Simulation summary

compound; system; method; remark; Bader atomic charge q(Cl) in the electronic ground state [e]; highest minus lowest initial-state Cl 2p3/2 core-level shift (CLS) among like atoms [eV]
hydroxylated hexagonal La2O3(0001) surface at a coverage of 10.0 OH nm⁻²; "Cl atom (in Cl4Ta; bonded to Ta; one of 4 alike) of the adsorbed product of the step O-H* + TaCl5 → O-TaCl4* + HCl, areal coverage of 0.83 per square nanometer"; r2SCAN on r2SCAN+rVV10 geometries; "one of several forms of this termination; the surface is metastable, as it has a lower form; the product may have lower forms"; -0.59; 0.05